Calculations on a 2D sheet of Hf3 S4 Se2 with DFT-PBE yield an ionisation energy of 5.8 eV.
With DFT-PBE, we obtain for monoclinic Ge4 Si3 Sn1 [Cm] a theoretical electronic gap between occupied and empty levels of 0.199 eV.
With DFT-PBE, we obtain for MgScB4 [Immm] a ΔH_mix relative to MgB2 (P6/mmm) and ScB2 (P6/mmm) of 5.871 meV atom⁻¹, a Poisson's ratio (Voigt–Reuss–Hill average) of 0.146, a vL (polycrystal) of 10.98 km s⁻¹, an aggregate shear-wave velocity VS of 7.069 km s⁻¹ and a Debye temperature ΘD from the average sound velocity of 1077 K.
Calculations on a neutral hydrogen interstitial in 4H-germanium [P6_3/mmc] (32 atoms per supercell, pure elements as reference) with DFT-PBEsol (remark: doubtful: it includes the strain energy of another functional's geometry) yield an E_form of 1.0 eV.
Calculations on a neutral vacant silicon site (next to 4 C) in trigonal C3 Ge1 Si3 Sn1 [P3m1] (32 atoms per supercell, pure elements as reference) with DFT-PBEsol yield an E_form of 4.2 eV.
Calculations on a 2D sheet of monoclinic Bi1 S1 Sb1 Te2 [C2/m] (1-layer-thick film) with PBE+D3(BJ) yield a ΔHf of -0.2 eV/atom.
Calculations on the (010) facet of monoclinic Cd1 Mg1 O3 Zn1 [Cm] (8.3-Å-thick slab) with DFT-PBEsol yield an average nearest-neighbor distance ⟨dNN⟩ of 1.955 angstrom, an extent of the slab's atomic coordinates along the surface normal of 6.802 angstrom and a minimum interatomic distance of 1.840 angstrom.
Calculations on a (001)-oriented film of aluminium nitride (ca. 10 Å thick, outermost aluminum exchanged for indium) with PBE0@PBE yield an ionisation energy of 3.1 eV.